Q: What does PBEsol with a finer k-mesh on r²SCAN+rVV10 geometries give for a w-Al$_{0.67}$Sc$_{0.33}$N(0001) capacitor (Mo(110) electrodes, shorted, V = 0) (8 cation planes thick, ordered alloy with zigzag chains of the rarer cation, bcc Mo strained to fit the film, single domain, with 1/3 O added for each outermost cation at its top interface, polarized away from the top interface) (remark: the same calculation in HSE06 missed its lab check; an interface reacted)?
A: The Schottky barrier for electrons Φ$_{Bn}$ (P away from the contact) is 1.12 eV, the conduction-band offset from the electrode Fermi level (P toward the interface) is 1.14 eV, the hole barrier height for polarization directed away from the interface is 1.70 eV and the hole injection barrier at the electrode to which the polarization points is 1.69 eV.

Q: What does PBEsol in Quantum ESPRESSO on r²SCAN+rVV10 geometries give for (0001)-oriented wurtzite Al$_{0.67}$Sc$_{0.33}$N between short-circuited vanadium-terminated VN(111) electrodes (8 cation layers thick, ordered alloy with minority cations in zigzag chains, rock-salt VN strained to match the film, abrupt interfaces, single domain) (remark: the same calculation in HSE06 missed its lab check; an electrode reconstructed)?
A: The Schottky barrier for electrons Φ$_{Bn}$ (P away from the contact) is 0.59 eV, the conduction-band offset from the electrode Fermi level (P toward the interface) is 1.29 eV, the hole barrier height for polarization directed away from the interface is 2.26 eV and the hole injection barrier at the electrode to which the polarization points is 1.56 eV.

Q: What does RPBE on r²SCAN+rVV10 geometries give for a shorted capacitor of polar (Pca21) Hf0.5Zr0.5O2 (001) between Ti-ended TiN(111) electrodes (8 cation planes thick, ordered alloy, rock-salt TiN strained to fit the film, abrupt single-domain model, polarization counted from cubic fluorite, with 1/2 H added for each outermost cation at its top interface, polarized away from the top interface) (remark: the same calculation in HSE06 missed its lab check; the film became distorted at an interface)?
A: The Schottky barrier for electrons Φ$_{Bn}$ (P away from the contact) is 0.89 eV, the conduction-band offset from the electrode Fermi level (P toward the interface) is 0.34 eV, the hole barrier height for polarization directed away from the interface is 3.23 eV and the hole injection barrier at the electrode to which the polarization points is 3.78 eV.

Q: What does LDA on r²SCAN+rVV10 geometries give for an orthorhombic (Pca2_1) Hf$_{0.5}$Zr$_{0.5}$O$_2$(001) ferroelectric capacitor with Ta-terminated TaN(111) electrodes at zero bias (8 cation planes thick, ordered alloy, rock-salt TaN strained to fit the film, abrupt single-domain model, polarization counted from cubic fluorite, with 1/2 O removed and 1/2 F added for each outermost cation at its top interface, polarized toward the top interface) (remark: the same calculation in HSE06 missed its lab check; an electrode reconstructed)?
A: The Schottky barrier for electrons Φ$_{Bn}$ (P away from the contact) is 0.65 eV, the conduction-band offset from the electrode Fermi level (P toward the interface) is 1.28 eV, the hole barrier height for polarization directed away from the interface is 3.35 eV and the hole injection barrier at the electrode to which the polarization points is 2.71 eV.

Q: What does spin-polarized r²SCAN+rVV10 on geometries relaxed without spin give for polar o-phase (Pca21) Hf$_{0.5}$Zr$_{0.5}$O$_2$(001) with RuAl(110) top and bottom contacts shorted together (8 cation planes thick, ordered, RuAl in the CsCl structure strained to the film, abrupt single-domain, cubic fluorite reference for P, 1/2 F excess per outermost cation at the top interface, P oriented toward the top interface) (remark: the same calculation in HSE06 missed its lab check)?
A: The Schottky barrier for electrons Φ$_{Bn}$ (P away from the contact) is 1.69 eV, the conduction-band offset from the electrode Fermi level (P toward the interface) is 2.18 eV, the hole barrier height for polarization directed away from the interface is 2.91 eV and the hole injection barrier at the electrode to which the polarization points is 2.43 eV.

Q: What does PBEsol with a finer k-mesh on r²SCAN+rVV10 geometries give for polar o-phase (Pca21) ZrO$_2$(001) with NiAl(110) top and bottom contacts shorted together (sharp-interface monodomain model, 8 cation planes, NiAl (CsCl prototype) strained to the film's in-plane cell, cubic fluorite reference for P) (remark: the same calculation in HSE06 missed its lab check; the electrode is strained by up to 7.8%; an electrode reconstructed)?
A: The conduction-band offset from the electrode Fermi level (P toward the interface) is 0.97 eV.

Q: What does r²SCAN+rVV10 give for (001)-oriented tetragonal P4mm BaTiO$_3$ sandwiched between a SrO-terminated SrRuO$_3$(001) bottom electrode and a SrO-terminated SrMoO$_3$(001) top electrode, electrodes shorted (17 cation planes thick, ending in TiO2, cubic perovskite SrRuO3 and cubic perovskite SrMoO3 strained to fit the film, abrupt single-domain model, polarized away from the top interface) (remark: the same calculation in HSE06 missed its lab check; sensitive to the k-mesh; sensitive to spin; a band edge is near the Fermi level in r2SCAN+rVV10, so carriers may spill into the film)?
A: The Schottky barrier for electrons Φ$_{Bn}$ (P away from the contact) is 0.36 eV, the conduction-band offset from the electrode Fermi level (P toward the interface) is 0.16 eV, the hole barrier height for polarization directed away from the interface is 1.86 eV and the hole injection barrier at the electrode to which the polarization points is 2.06 eV.

Task: estimate the r²SCAN+rVV10 result for the Mo/o-Hf$_{0.5}$Zr$_{0.5}$O$_2$/Mo stack in short circuit ((001)-oriented Pca2_1 film, (110)-oriented metal) (film 8 cation planes thick, ordered alloying, bcc Mo at the film's in-plane lattice constant, sharp monodomain, cubic fluorite reference for P, Nb monolayer substituting the top electrode's film-side first plane, polarization pointing from the top interface toward the bottom) (remark: the same calculation in HSE06 missed its lab check).
Answer: Schottky barrier for electrons Φ$_{Bn}$ (P away from the contact) 1.05 eV, conduction-band offset from the electrode Fermi level (P toward the interface) 1.62 eV, hole barrier height for polarization directed away from the interface 3.56 eV and hole injection barrier at the electrode to which the polarization points 2.99 eV